DFT results

crystal	space group	method	average electron effective mass [m_e]
Sr3TcH7	P63/mmc	r²SCAN	0.95